Simulation summary

We ran r2SCAN+rVV10 on Na2BaBiH (sodium barium bismuth hydride) (space group No. 123) and found that its dNN(Na–H) is 2.51 Å, its dNN(Ba–H) is 2.70 Å and its dNN(Ba–Bi) is 3.55 Å.

When BaIn2P2 (barium indium phosphide) (space group No. 166) is calculated with r2SCAN+rVV10, the me* (∥ ab) is 0.23 m_e and the electron m* (∥ c) is 0.19 m_e.

We ran r2SCAN meta-GGA on Mo3CoPtN (space group P213) and found that its average net Bader charge per Mo atom is 0.92 e, its average net Bader charge per Co atom is 0.02 e, its average net Bader charge per Pt atom is -1.26 e and its average net Bader charge per N atom is -1.51 e.

When AgPt2Se4 (space group Fd-3m) is calculated with r2SCAN meta-GGA, the unscreened free-electron (Drude) plasma energy is 2.86 eV, the energy of the lowest plasmon mode is 18.90 eV, the solar energy absorption of an opaque layer is 58 %, the visible light transmission (VLT) through a 10 nm film is 34 % and the average interband ε₂ between 800 and 2500 nm is 8.5.

We ran r2SCAN shifted to the HSE06 gap + spin-orbit coupling on Sr2PaScAs4 (space group P2/m) and found that its computed offset of the absorption onset above the band gap is 0.20 eV, its lowest photon energy with direct absorption coefficient α_dir ≥ 10 μm⁻¹ is 1.44 eV, its direct absorption coefficient at 589 nm is 32 per μm and its photovoltaic efficiency limit of a 0.5 μm film from direct optical transitions is 19.3 %.

We ran r2SCAN + spin-orbit coupling on C20H32Ag2N6O6P2 (space group P-1) and found that its spin splitting of the valence band is 0.00 meV, its spin-splitting coefficient αVB is 0.00 eV Å, its spin-orbit-induced spin splitting in the conduction band is 0.00 meV and its spin-splitting strength α in the conduction band is 0.00 eV Å.

When PuRh3 intermetallic (space group No. 221) is calculated with r2SCAN meta-GGA, the volume-normalized absorption cross section of a small nanosphere in water (400–700 nm) is 14 μm²/μm³ and the volume-normalized absorption cross section of a small nanosphere in water (700–1350 nm) is 4.0 μm²/μm³.

When C24H16F4N2O4 (space group No. 2) is calculated with r2SCAN+rVV10, the splitting of the top two valence bands is 0.00 eV.

When Zr4SnN3 (space group P63/mmc) is calculated with r2SCAN meta-GGA, the incompressibility is 189 GPa.

We ran r2SCAN meta-GGA on VMoIrPt intermetallic (space group No. 47) and found that its CIELAB lightness L* is 84, its color coordinate a* is 0.00, its b* (CIELAB color) is 1 and its C* is 1.

When NbPdGa intermetallic (space group No. 194) is calculated with r2SCAN meta-GGA, the dNN(Pd–Ga) is 2.56 Å and the first-neighbor distance r(Nb–Nb) is 2.75 Å.

When Na2UTiSe4 (sodium uranium titanium selenide) (space group No. 10) is calculated with r2SCAN meta-GGA, the magnitude of the U spin magnetic moment with spin-orbit coupling is 2.15 Bohr magnetons, the magnitude of the Ti spin magnetic moment with spin-orbit coupling is 1.28 Bohr magnetons and the total spin magnetic moment with spin-orbit coupling is 3.90 μB per formula unit.

When V4CrPt5 intermetallic (space group No. 123) is calculated with r2SCAN meta-GGA, the dNN(V–Pt) is 2.69 Å, the first-neighbor distance r(Cr–Cr) is 2.71 Å, the first-neighbor distance r(Pt–Pt) is 2.71 Å and the first-neighbor distance r(V–V) is 2.71 Å.

We ran r2SCAN+rVV10 on CsAg2SbCl6 (space group R3) and found that its electron effective mass mn* (density of states) is 3.1 m_e, its effective density of states at the conduction band edge at 300 K is 1.4e+20 per cm³, its splitting between the lowest and second-lowest conduction bands is 0.22 eV, its hole effective mass mh* is 1.8 m_e, its hole density-of-states effective mass is 6.5 m_e and its effective density of states in the valence band at 300 K is 4.2e+20 per cm³.

When Li2Co(CO3)2·4H2O (space group No. 15) is calculated with r2SCAN+U+rVV10, the energy above the convex hull is 9 meV/atom and the theoretical density is 2.32 g cm⁻³.

We ran r2SCAN+rVV10 on VSiTe (space group P4/nmm) and found that its partial DOS of V 3d states at EF per eV and V atom is 1.52, its partial DOS of Si 3p states at EF per eV and Si atom is 0.11, its partial DOS of Te 5s states at EF per eV and Te atom is 0.010 and its partial DOS of Te 5p states at EF per eV and Te atom is 0.17.